First-principles data

Formula & Case & Functional & Remark & Thermodynamic energy threshold E_thr at 0 K [eV] \\
\hline
the gas-phase dissociative electron attachment e⁻ + GaMe2(hfac) → GaMe(hfac)⁻ + CH3 & hfac: hexafluoroacetylacetonato & PBE0-D3(BJ)//ωB97X-D3(BJ) & not checked against measurements; a ground state's spin is unsure & 1.23 \\
dissociative electron attachment to gas-phase WHCl2 yielding WHCl⁻ + Cl & - & B2GP-PLYP-D3(BJ)//ωB97X-D3(BJ) & not checked against measurements & 3.24 \\
gas-phase ion-pair formation e⁻ + NiCl2(cod) → NiCl2⁻ + cod⁺ + e⁻ & cod: 1,5-cyclooctadiene & r2SCAN-D4//ωB97X-D3(BJ) & not checked against measurements & 6.95 \\
gas-phase ion-pair formation e⁻ + SnH3(SMe) → SnH2(SMe)⁺ + H⁻ + e⁻ & - & r2SCAN-D4//ωB97X-D3(BJ) & not checked against measurements & 9.35 \\
gas-phase ion-pair formation e⁻ + Ti(iPr)(OMe)3 → Ti(iPr)(OMe)2⁺ (rearranged) + OCH3⁻ + e⁻ & - & PBE0-D3(BJ)//ωB97X-D3(BJ) & not checked against measurements & 8.89 \\
gas-phase electron-impact dissociative ionization e + AsCl2Br → AsClBr⁺ + Cl + 2e & - & PBE0-D3(BJ)//ωB97X-D3(BJ) & not checked against measurements & 11.66 \\
the gas-phase dissociative ionization e⁻ + MoOCl(NMe2) → MoCl(NMe2) + O⁺ + 2 e⁻ & - & CCSD(T)//ωB97X-D3(BJ) & not checked against measurements; some of this molecule's thresholds have a large triples correction; a ground state's spin is unsure & 20.11 \\
gas-phase ion-pair formation e⁻ + BMe2I → BMeI⁺ + CH3⁻ + e⁻ & - & CCSD(T)//ωB97X-D3(BJ) & not checked against measurements & 10.85 \\
gas-phase dissociative ionization e⁻ + RhMe(CO)2 → RhMe(CO) + CO⁺ + 2 e⁻ & - & r2SCAN-D4//ωB97X-D3(BJ) & not checked against measurements & 15.58 \\
polar dissociation of an isolated SF3Cl molecule to SF3⁺ and Cl⁻ by electron impact & - & r2SCAN-D4//ωB97X-D3(BJ) & not checked against measurements & 7.31 \\
the gas-phase dissociative electron attachment e⁻ + W(CF3)Cl5 → WCl5⁻ + CF3 & - & r2SCAN-D4//ωB97X-D3(BJ) & not checked against measurements & -2.12 \\
the gas-phase dissociative ionization e⁻ + GeCl2(OH)2 → GeCl2(OH) + OH⁺ + 2 e⁻ & - & PBE0-D3(BJ)//ωB97X-D3(BJ) & not checked against measurements & 17.03 \\
gas-phase dissociative electron attachment e⁻ + n-C4H10 → nBu⁻ + H & parent molecule: butane & PBE0-D3(BJ)//ωB97X-D3(BJ) & not checked against measurements & 4.30 \\
gas-phase dissociative electron attachment e⁻ + GeH3(vinyl) → GeH2(vinyl)⁻ + H & - & ωB97M-V//ωB97X-D3(BJ) & not checked against measurements & 1.91 \\
gas-phase dissociative electron attachment e⁻ + SiH(NHMe) → Si(NHMe)⁻ + H & - & B2GP-PLYP-D3(BJ)//ωB97X-D3(BJ) & not checked against measurements; a ground state's spin is unsure & 3.15 \\
the gas-phase dissociative electron attachment e⁻ + V(NMe2)2 → V(NMe2) + NMe2⁻ & - & r2SCAN-D4//ωB97X-D3(BJ) & not checked against measurements & 2.71 \\
the gas-phase dissociative electron attachment e⁻ + NiCl2(SMe2) → NiCl2⁻ + Me2S & - & PBE0-D3(BJ)//ωB97X-D3(BJ) & not checked against measurements & -1.67 \\
gas-phase dissociative ionization e⁻ + PMe2(NHMe) → PMe2 + NHMe⁺ (rearranged) + 2 e⁻ & - & r2SCAN-D4//ωB97X-D3(BJ) & not checked against measurements & 9.08 \\
gas-phase electron-impact dissociative ionization e + WSCl4 → WSCl3⁺ + Cl + 2e & - & r2SCAN-D4//ωB97X-D3(BJ) & not checked against measurements & 10.66 \\
dissociative ionization of gaseous NbCl5(OH2) to NbCl5⁺ + H2O + 2e⁻ by electron impact & - & r2SCAN-D4//ωB97X-D3(BJ) & not checked against measurements & 10.64 \\
the gas-phase dissociative electron attachment e⁻ + CClBr3 → CClBr2⁻ + Br & - & B2GP-PLYP-D3(BJ)//ωB97X-D3(BJ) & not checked against measurements & 0.07 \\
polar dissociation of an isolated CF2BrCF2Br molecule to CF2BrCF2⁺ and Br⁻ by electron impact & parent molecule: 1,2-dibromotetrafluoroethane & PBE0-D3(BJ)//ωB97X-D3(BJ) & not checked against measurements & 8.25 \\
polar dissociation of an isolated SnH2(C2H4) molecule to SnH(C2H4)⁺ and H⁻ by electron impact & - & r2SCAN-D4//ωB97X-D3(BJ) & not checked against measurements & 8.58 \\
gas-phase dissociative electron attachment e⁻ + ZrF4(OMe2) → ZrF4⁻ + Me2O & - & PBE0-D3(BJ)//ωB97X-D3(BJ) & not checked against measurements & 0.23 \\
the gas-phase dissociative electron attachment e⁻ + OCH2CF3 → CF3CH2⁻ + O & parent molecule: 2,2,2-trifluoroethoxyl radical & B2GP-PLYP-D3(BJ)//ωB97X-D3(BJ) & not checked against measurements & 2.38 \\
gas-phase dissociative ionization e⁻ + WO2(OEt)2 → WO2(OEt)⁺ + OEt + 2 e⁻ & - & r2SCAN-D4//ωB97X-D3(BJ) & not checked against measurements; a structure keeps a stray imaginary mode & 13.05 \\
gas-phase electron-impact dissociative ionization e + BF(NH2)2 → B(NH2)2⁺ + F + 2e & - & r2SCAN-D4//ωB97X-D3(BJ) & not checked against measurements & 12.98 \\
gas-phase electron-impact dissociative ionization e + MoI2 → MoI⁺ + I + 2e & - & CCSD(T)//ωB97X-D3(BJ) & not checked against measurements; includes a large, rough spin-orbit shift & 10.32 \\
the gas-phase dissociative ionization e⁻ + ScCl3(PH3) → ScCl3 + PH3⁺ + 2 e⁻ & - & B2GP-PLYP-D3(BJ)//ωB97X-D3(BJ) & not checked against measurements & 10.72 \\
the gas-phase dissociative electron attachment e⁻ + Se(SH) → Se + SH⁻ & - & ωB97M-V//ωB97X-D3(BJ) & not checked against measurements & 0.42 \\
the gas-phase dissociative ionization e⁻ + PN → P⁺ + N + 2 e⁻ & parent molecule: phosphorus mononitride & CCSD(T)//ωB97X-D3(BJ) & not checked against measurements & 16.56 \\
gas-phase dissociative ionization e⁻ + VCl3(SMe) → VCl2(SMe)⁺ (rearranged) + Cl + 2 e⁻ & - & ωB97M-V//ωB97X-D3(BJ) & not checked against measurements & 11.82 \\